Computed values

| Crystal | Space group | System | Functional | Remark | Result |
|---|---|---|---|---|---|
| BaMgAg | I4/mmm | (100) surface, 7.1 Å film | DFT (r2SCAN) | - | surface energy 0.53 J/m² |
| Nb4 W3 | R-3m | (0001) face, 6.5 Å thick layer | DFT (PBEsol) | - | surface energy 3.67 J/m² |
| Ge1 Hf1 O4 | I41/a | hydrogen at the oxygen position, 1 out of 16 | BEEF-vdW | - | net spin moment of the cell 1 μB; largest spin moment on one atom 0.283 μB |
| FePd3Pt | Cm | - | PBEsol+DMFT | - | largest lasting moment of a d shell in the paramagnet 2.981 μB; largest instantaneous moment of a d shell 3.095 μB |
| Au1 N2 Sb1 Ti4 | P-6m2 | neutral vacancy on the antimony sublattice, 32-atom simulation cell | DFT (r2SCAN) | - | density of states within about 0.4 eV of the Fermi level 0.633 states/eV per atom |
| Cu2 Se4 Sn1 Tl2 | Fmm2 | (110) face, 12.0 Å thick layer | DFT (r2SCAN) | - | calculated band gap 0.79 eV |
| Ag1 In1 Sn3 | C2/m | - | DFT (r2SCAN) | - | density of states within about 0.2 eV of the Fermi level 0.440 states/eV per atom |
| Ba3 Ca1 Fe2 O9 | P-3m1 | gallium at the iron position, 1 out of 6 | PBEsol+DMFT | - | largest lasting moment of a d shell in the paramagnet 2.871 μB; largest instantaneous moment of a d shell 3.142 μB |
| Cd1 La6 Ru6 Zn2 | Immm | - | BEEF-vdW | - | density of states within about 0.4 eV of the Fermi level 0.818 states/eV per atom |
| Ge2 P3 Sb1 Zn2 | C2 | - | DFT (r2SCAN) | - | volume 21.8 Å³ per atom |
| Cs1 K1 O2 | C2/c | neutral vacancy on the potassium sublattice, 32-atom simulation cell | DFT (PBEsol) | doubtful: the cell's symmetry or starting geometry may have kept it from a lower structure | largest spin moment on one atom 0.153 μB |
| Pb6Cd2SeTe7 | Pm | neutral Te-on-Pb antisite (site 5 of 6), 32-atom cell | DFT (PBEsol) | - | calculated widest gap near the Fermi level 0.242 eV; calculated gap between filled and empty levels 0.242 eV |
| ZrTiNb2I12 | C2/m | - | rev-vdW-DF2 | doubtful | volume 34.8 Å³ per atom |
| P1 S3 Zn1 | P-1 | nanosheet, number of layers: 2 | PET-OMat-S+D3(BJ) (machine-learned potential) | - | cleavage energy 0.31 J/m² |
| A-type Y2O3 | P-3m1 | Gd substituting for Y, 1 in 18 | DFT (PBEsol) | - | lattice constant a 3.640 Å; lattice constant c 5.789 Å; mean distance from the doped site to its 7 nearest neighbours 2.380 Å; change in volume per atom 0.254 % |
| Ca2 Rh1 | Fm-3m | (111) face, 7.9 Å thick layer | r2SCAN+D3(BJ)-ATM+SOC | - | work function 2.53 eV |
| Hf1 N2 Zn1 | P3m1 | (11-20) face, 4.8 Å thick layer | hybrid DFT (HSE06) | - | calculated smallest direct gap 2.940 eV |
| In2FeRuGa2 | Amm2 | - | PBEsol+DMFT | - | calculated band gap 0.00 eV |
| As3 Cu2 Ga6 P1 Te4 | Fmm2 | - | DFT (r2SCAN) | doubtful | mean electron effective mass 0.06 electron masses |
| wurtsalt ZnZrN2 | P3m1 | (11-20) face, 8.2 Å thick layer | hybrid DFT (HSE06) | - | mean distance to the nearest neighbour 1.970 Å; distance between the film's outermost nuclei 6.912 Å; shortest distance between two atoms 1.848 Å |
| C3 Hf2 Mo2 Si1 | P3m1 | iron at the molybdenum position (site 3 of 4), 8.33% Fe substitution | hybrid DFT (HSE06) | - | density of states within about 0.4 eV of the Fermi level 0.278 states/eV per atom |
| Al1 As2 Zr6 | P-62m | - | DFT (PBEsol) | without LO-TO splitting | highest zone-center phonon frequency 421 cm⁻¹ |
| rock-salt ScS | Fm-3m | Pd substituting for Sc, 1 in 16 | DFT (r2SCAN) | - | lattice constant a 5.238 Å; mean distance from the doped site to its 6 nearest neighbours 2.604 Å; change in volume per atom 1.185 % |
| Sn4SeS3 | P1 | - | rev-vdW-DF2 | - | volume 25.2 Å³ per atom |
| Bi2 In1 | P6/mmm | - | DFT (r2SCAN) | doubtful | density of states within about 0.4 eV of the Fermi level 0.528 states/eV per atom |
| Co1 Cu2 Pt2 | R-3m | (10-11) face, 9.2 Å thick layer | DFT (PBEsol) | - | density of states within about 0.2 eV of the Fermi level 0.833 states/eV per atom; spin polarisation near the Fermi level -48.67 %; largest spin moment on one atom 2.004 μB |
| L10 VIr | P4/mmm | - | BEEF-vdW | - | density of states within about 0.4 eV of the Fermi level 1.105 states/eV per atom |
| WPt2Ni2 | C2/m | (110) surface, 9.5 Å film | DFT (r2SCAN) | - | work function 5.03 eV |
| Ag1 Au8 | I4/mmm | (110) face, 6.1 Å thick layer | DFT (LDA) | doubtful | density of states within about 0.2 eV of the Fermi level 0.296 states/eV per atom |
| Co6 Hf1 Si6 Zr2 | I4/mmm | - | PBEsol+DMFT | - | largest lasting moment of a d shell in the paramagnet 0.135 μB; largest instantaneous moment of a d shell 1.353 μB |
| CrB-type SrGe | Cmcm | (001) surface, 6.2 Å film | DFT (LDA) | - | density of states within about 0.2 eV of the Fermi level 1.086 states/eV per atom |
| Ag3 Ca4 Mg1 | P4/mmm | neutral magnesium-on-calcium antisite defect, 32-atom simulation cell | DFT (PBEsol) | - | density of states within about 0.4 eV of the Fermi level 0.696 states/eV per atom |